Simulation summary

Calculations on CoPt4CuAl2 (Amm2) with r2SCAN yield an E_form of -0.70 eV atom⁻¹.
With r2SCAN, we obtain for RhOF (P213) an E_form of -1.24 eV atom⁻¹.
With r2SCAN+rVV10, we obtain for TlCuRh2Se4 (R3m) an E_form of -0.40 eV atom⁻¹.
With r2SCAN+rVV10, we obtain for Tl2GaAlTe4 (I-42m) an E_form of -0.49 eV atom⁻¹.
Calculations on ordered IrGe0.5Si0.5 (P21/m, no. 11) with r2SCAN yield an E_form of -0.54 eV atom⁻¹.
Calculations on Te5Y (Cmcm, no. 63) with r2SCAN+rVV10 yield an E_form of -0.62 eV atom⁻¹.
Calculations on K5Ru4Zn2As6 (I4/mmm) with r2SCAN+rVV10 yield an E_form of -0.49 eV atom⁻¹.
Calculations on Li2O2Sr (P-3m1, no. 164) with r2SCAN yield an E_form of -2.31 eV atom⁻¹.
Calculations on CaCo3Ru3P4 (P-6m2) with PBEsol yield an E_form of -0.79 eV atom⁻¹.
With r2SCAN, we obtain for AuRhF6 (R-3) an E_form of -1.43 eV atom⁻¹.
When PbSiO3 (alamosite, P2/c) is measured, the formation enthalpy is -273.83 kcal/mol. With r2SCAN, we obtain for lead metasilicate (Pnma, no. 62) an E_form of -2.35 eV atom⁻¹.
Calculations on B2Ba2O6Zn (R-3m, no. 166) with r2SCAN yield an E_form of -2.72 eV atom⁻¹.
Calculations on CuAl2-type titanium dinitride with PBE yield an E_form of -0.73 eV atom⁻¹.
Calculations on Ba2Cd2Pd11Sr2 (R-3m, no. 166) with r2SCAN yield an E_form of -0.50 eV atom⁻¹.
With r2SCAN, we obtain for Ge3Hf5Si (P63/mcm, no. 193) an E_form of -0.75 eV atom⁻¹.
With r2SCAN, we obtain for Ac2CsTe3 (P-3m1, no. 164) an E_form of -1.78 eV atom⁻¹.
Calculations on PbMgCl6 (C2) with r2SCAN+rVV10 yield an E_form of -1.40 eV atom⁻¹.
Experiment gives LaPd (Cmcm) a formation enthalpy of -150 kJ/mol, or -0.79 eV/atom (298 K, high temperature calorimetry). Calculations on LaPd (Fm-3m, no. 225) with r2SCAN yield an E_form of -0.77 eV atom⁻¹.
Experiment gives BaCeO3 (Pnma) a formation enthalpy of -1686.5 kJ/mol (298.15 K, calorimetry). Calculations on orthorhombic perovskite barium cerate (Pnma, no. 62) with r2SCAN yield an E_form of -3.43 eV atom⁻¹.
In experiments on Ir3Si (I4/mcm), the formation enthalpy is -36.7 kcal/mol (298 K). Calculations on Ir3Si (I4/mcm, no. 140) with r2SCAN yield an E_form of -0.40 eV atom⁻¹.
With r2SCAN, we obtain for Ni2RhPt2 (I4mm) an E_form of -0.08 eV atom⁻¹.
With r2SCAN+rVV10, we obtain for CoRhO2(OH)2 (C2/m) an E_form of -1.13 eV atom⁻¹.
With r2SCAN, we obtain for H5KPdSr2 (I4/mcm, no. 140) an E_form of -0.53 eV atom⁻¹.
Measurements on LiCN (Pnma) find a formation enthalpy of -121 kJ/mol. Calculations on lithium cyanide (Pnma, no. 62) with r2SCAN+rVV10 yield an E_form of -0.32 eV atom⁻¹.
With r2SCAN+rVV10, we obtain for BaK2SnTe4 (I-42m, no. 121) an E_form of -1.16 eV atom⁻¹.
With r2SCAN+rVV10, we obtain for CaCuP (P63/mmc, no. 194) an E_form of -1.00 eV atom⁻¹.
Calculations on Au3BaGe3Y2 (P-3m1, no. 164) with PBE yield an E_form of -0.79 eV atom⁻¹.
With r2SCAN, we obtain for LaRhSb (Pnma, no. 62) an E_form of -1.10 eV atom⁻¹.
Calculations on copper aluminum sulfide (Pmc21, no. 26) with r2SCAN yield an E_form of -0.96 eV atom⁻¹.
Calculations on SeTeW (C2/m, no. 12) with optB86b-vdW yield an E_form of -0.24 eV atom⁻¹.
Calculations on tetragonal copper manganese arsenide with r2SCAN yield an E_form of -0.24 eV atom⁻¹.
Calculations on BaInGeH (P3m1) with r2SCAN+rVV10 yield an E_form of -0.55 eV atom⁻¹.